Calculated properties

Q: What does HSE06 on r2SCAN geometries give for an In atom (neighbours O at 2.09, 2.15, 2.18, 2.36, 2.36 and 2.41 Å; nearest metal Zn at 2.93 Å; 5.06 Å from the defect) at an O vacancy holding one H (charge 0; as H on metal; the missing O was bonded to 1 In, 1 Ga and 2 Zn; nearest metals Ga at 1.8 Å, Zn at 2.1 Å, In at 2.4 Å, Zn at 2.6 Å and Ga at 2.6 Å) in melt-quenched amorphous InGaZnO₄ (quench rate 270 K/ps) (remark: not checked against measurements; a learned potential made the glass; this method's Ga and In couplings were 30 to 70% too small in two measured radicals; the isotropic part lacks core polarization; this form is never the stable one in HSE06)?
A: The ¹¹⁵In Fermi contact hyperfine coupling is 34.1 MHz, the ¹¹⁵In HFCC (smallest-magnitude principal component) is 32.8 MHz, the ¹¹⁵In hyperfine interaction along the principal axis of second-strongest coupling is 33.0 MHz and the principal hyperfine parameter Aii of ¹¹⁵In (largest in magnitude) is 36.3 MHz.